DFT results

scandium iridium oxide Sc$_3$IrO$_6$ (R-3), biaxial ε$_∥$ = +1%, (0001) plane by r²SCAN => lattice parameter a 8.969 Å, lattice constant c 10.27 Å, D$_{calc}$ 5.893 g/cm3, mean nearest-neighbour distance 2.066 Å, shortest Ir–neighbor distance in the first coordination shell 2.062 Å, distance from iridium to the furthest atom in its first coordination sphere 2.097 Å
Ti-Co-Cu compound TiCo$_4$Cu (F-43m) by GGA-PBEsol => computed band gap 0.00 eV
diamond cubic Sn, +3% shear deformation between [001] and [110] by r²SCAN => density of states within about 0.2 eV of the Fermi energy 0.041 states/eV per atom, energy difference ΔE with respect to the unstrained lattice 3.034 meV per atom, shear stress 0.905 GPa
C$_4$H$_7$BrAtNS$_2$ (Cc) by HSE => computed minimum direct band gap 3.579 eV, directional harmonic mean hole mass ⟨1/m$_h$*⟩⁻¹ 5.724 m₀
Ag4SnSiS2Te4 (Cm), +3.6% uniaxial strain along [010] by GGA-PBEsol => cell volume per atom 27.5 Å^3/atom
zirconium tungsten selenide ZrWSe$_4$ (P2/m) by LDA => density of states within about 0.2 eV of the Fermi energy 0.565 states/eV per atom
CrB2 (R-3m), -2.4% biaxial strain in the (10-10) plane by LAK => density of states within about 0.2 eV of the Fermi energy 0.335 states/eV per atom
Nb-Zn-Al compound NbZn$_2$Al (P4/mmm) by LDA => formation enthalpy -0.31 eV/atom
V-Al compound V$_2$Al (I4/mmm) by SOGGA => computed band gap 0.00 eV
W-Ru-Cu compound W$_2$Ru$_5$Cu (Amm2) by MACE-MPA-0 (machine-learned potential) => bulk elastic modulus 324 GPa
C$_{20}$H$_{16}$Br$_2$ (P-1), at a pressure of 4.5 GPa by r2SCANh => computed band gap 3.67 eV
C6F6 (P21/c) by r2SCAN+D3(BJ) => D$_{calc}$ 2.170 g/cm3, mean nearest-neighbour distance 1.329 Å, lattice parameter a 5.918 Å, cell length b 4.624 Å, lattice constant c 10.51 Å, lattice angle β of the conventional cell 98.26 deg; vs experimental value: C6F6 (phase not stated): density 2.7 g/cm³